Simulation summary

Within transition-state theory on r²SCAN+rVV10, the reaction H* + H* → H2(g) (recombinative desorption) at the two atoms of one dimer (Ge-H and Ge-H) on Si(001)-(2×1) with all other surface sites capped by Cl (slab model with a 2.36 nm² lateral cell) (remark: this method missed its lab check on barriers) is found to have a log10 of the rate constant of crossing the barrier in s⁻¹ (400 °C) of -2.8, a log10 of the rate constant of crossing the barrier in s⁻¹ (600 °C) of 1.0, a log10 of the rate constant of crossing the barrier in s⁻¹ (800 °C) of 3.4 and a log10 of the rate constant of crossing the barrier in s⁻¹ (1000 °C) of 5.0.

Within r²SCAN, an In atom (bonded to 5 O and 1 H; to 5 O without the defect; 1.83 Å from the defect) at interstitial H (charge -1; as H on metal; nearest metals Zn at 1.8 Å, In at 1.8 Å, Ga at 2.5 Å, Ga at 3.1 Å and In at 3.2 Å) in amorphous InGaZnO_x (In/Ga/Zn molar ratio 2/2/1) (remark: not checked against measurements; a learned potential made the glass; usually not the lowest form at this charge; without the cell's charged background, about 0.2 eV higher per unit of positive charge; with the core hole its sign may differ) is found to have an initial-state In 1s binding-energy shift (relative to its element's mean in the defect-free film) of -0.15 eV and an initial-state In 1s binding-energy shift (relative to the same atom without the defect) of -0.34 eV.

Within HISS, a Fe interstitial in beta-trisilicon tetranitride (net spin moment: 3 μB for charge -1, 2 μB for charge -2, metastable defect configuration for charge -1) (remark: a lower electronic state was found; the carrier changes its orbital on the way; one vibration describes it poorly; from an extrapolated curve; such barriers missed their lab check, and real ones can be far lower) is found to have a classical capture barrier from the configuration-coordinate curves (electron capture at charge -1) of 0.03 eV.

Within transition-state theory on optB88-vdW//r²SCAN+rVV10, the reaction SiMe3(NMe2) → SiC4H12N* + CH3* (SiMe3(NMe2) = (dimethylamino)trimethylsilane) on adsorbate-free amorphous Al2O3 (surface cell area 1.11 nm², p = 10 Pa) (remark: r2SCAN+rVV10 missed its lab check on sticking probabilities; one patch of a glass that a learned potential made; with estimated vibrations) is found to have a Arrhenius activation energy of the reaction from the adsorbed state (250 °C) of 1.00 eV, a log10 of the rate constant of the reaction from the adsorbed state in s⁻¹ (250 °C) of 2.5, a log10 of the reverse rate constant in s⁻¹ (250 °C) of -4.5 and a log10 of the reaction probability per collision (250 °C) of -0.1.

a free-standing (001) film of 6 cation layers cut from polar orthorhombic (Pca21) HfO2 (polar axis c, with 2 × (OH⁻ added on the positive face and H⁺ added on the negative face) per 26 Å² cell, faces named by its polarization as cut) was studied in PBEsol on r²SCAN+rVV10 geometries (remark: not checked against measurements; the film left that phase as it relaxed, and what it became depends on the search; rough, as the bare film leaves this phase), where its energy change from the bare film (per pair of charges put on the faces, taking up H2O, negative if favorable) equals -2.033 eV.

Within B2GP-PLYP-D3(BJ)//ωB97X-D3(BJ), the gas-phase dissociative ionization e⁻ + MoPhCl5 → MoCl5 + Ph⁺ + 2 e⁻ (remark: not checked against measurements) is found to have a thermochemical threshold energy at 0 K of 9.34 eV.

Within r²SCAN+rVV10, the reaction Si-O + H2O → Si-OH + H-O of one molecule with one Si-O bond in a-SiO2 (representative scissile bond of 1.63 Å, attacked Si center 4-fold coordinated by O, departing O 2-fold by Si with a bond angle of 142°) (remark: this method missed its lab check on reaction energies; a learned potential made the glass) is found to have a reaction energy (from the free gas and the empty glass, negative if favourable) of 0.29 eV.

Within HSE06 ΔSCF on r²SCAN+rVV10 geometries, an N atom (bonded to 2 C and Zr, and to Si of the surface; one of 2 alike) of intact adsorbed ZrCp(NMe2)3 on pristine p(2×2)-reconstructed Si(100) with buckled dimers (0.85 nm⁻² coverage) (remark: not checked against measurements; partly dissociated, with a bond stretched by over 18%) is found to have a core-level N 1s binding-energy shift (relative to N bonded to 2 C and Zr in gaseous ZrCp(NMe2)3) of 1.51 eV.

Within ωB97M-V//ωB97X-D3(BJ), the ZnCl + Cl⁺ dissociation channel of isolated ZnCl2⁺ (remark: not checked against measurements) is found to have a dissociation energy at 0 K of 5.66 eV.

an isolated Sb⁰–Ba⁰ atom pair (pair energy minus the sum of the isolated-atom energies, lowest state found) was studied in scalar-relativistic LDA (remark: not checked against measurements), where its interaction energy (0.35 Å apart) equals 10113.2 eV, its interaction energy (0.4 Å apart) equals 7061.8 eV, its interaction energy (0.45 Å apart) equals 5057.4 eV, its interaction energy (0.5 Å apart) equals 3715.7 eV, its interaction energy (0.6 Å apart) equals 2049.7 eV and its interaction energy (0.7 Å apart) equals 1223.2 eV.

gaseous AsI2 (name: arsenic diiodide) was studied in ωB97M-V//ωB97X-D3(BJ) (remark: not checked against measurements; a ground state's spin is unsure), where its adiabatic electron affinity equals 2.11 eV.

gaseous VMe4⁻ (anion of: tetramethylvanadium) was studied in ωB97M-V//ωB97X-D3(BJ), where its ground-state spin multiplicity equals 3.